Calculated properties

crystal; symmetry; functional; lowest zone-center optical phonon frequency (negative if imaginary) [1/cm]
SrZrAg2Ga2; Imm2; MACE-MPA-0 (machine-learned potential); 60.24